| Crystal | Symmetry | Functional | Result |
|---|---|---|---|
| SnGe2Se3 | P3m1 | HSE06 | calculated lowest direct band-gap energy E_dir 0.377 eV |
| TaVN2 | P3m1 | GGA-PBE | volume 11.9 Å³/atom |